Simulation summary

DFT-r2SCAN run on Ge (space group Fd3̄m, No. 227), interstitial Pd at the full screw dislocation core, Burgers vector 1/2⟨110⟩, line along ⟨110⟩, core structure: glide set, reconstructed with a double period, one defect per 16.1 Å of line finished: nearest-neighbour distance of Pd in the bulk, charge state 0 = 2.47 angstrom, Löwdin partial charge of Pd in the bulk for the 0 charge state = 0.37 e, V_rel in bulk (charge state 0) = 15.0 Å³